Calculated properties

Compound	Space group	Method	Calculated band gap [eV]
Cs2InBiI6	R-3, No. 148	hybrid DFT (HSE06)	1.08